Computed values

Within r2SCAN ΔSCF on r2SCAN+rVV10 geometries, a C atom (bonded to H and 2 C; one of 4 alike) of intact adsorbed benzotriazole on clean C54-TiSi₂(001) slab (coverage = 0.64/nm2) (remark: not checked against measurements; the thin slab distorts; the surface is metastable, as it has a lower form) is found to have a core-level C 1s binding-energy shift (relative to C bonded to H and 2 C in gaseous benzotriazole, 1.38 and 1.41 Å from its heavy neighbours, after adding the adsorbate-free surface's work function) of -1.88 eV, an initial-state part of the C 1s shift (relative to C bonded to H and 2 C in gaseous benzotriazole, 1.38 and 1.41 Å from its heavy neighbours, after adding the adsorbate-free surface's work function) of 0.19 eV and a final-state (screening) part of the C 1s shift (relative to C bonded to H and 2 C in gaseous benzotriazole, 1.38 and 1.41 Å from its heavy neighbours, after adding the adsorbate-free surface's work function) of -2.07 eV.

Interstitial B in TiC in Fm-3m (under 1 bar each of B2H6 and H2, if no compound forms) was studied in DFT-r2SCAN (remark: not checked against measurements), where its log10 of the solubility in B atoms per host atom (100 °C) equals -20.6, its log10 of the solubility in B atoms per host atom (400 °C) equals -9.2 and its log10 of the solubility in B atoms per host atom (800 °C) equals -3.8.

a free-standing (100) film of 6 cation layers cut from polar orthorhombic (Pca21) ZrO2 (polar axis c, with 1 NH3 taken up on each face per 26 Å² cell) was studied in r2SCAN+rVV10 (remark: not checked against measurements; sensitive to the arrangement of H; the k-mesh can miss a band edge), where its electron affinity (from the bulk band edge, mean of both faces) equals 2.31 eV.

Within DFT-r2SCAN, indium impurity at the (10-11)[1-210] symmetric tilt boundary in hexagonal close-packed ruthenium (on the most open Ru site of the GB, 1 solute/0.66 nm²) (remark: this method missed its lab check) is found to have a segregation energy from a substitutional site in bulk Ru (negative if bound) of -0.34 eV.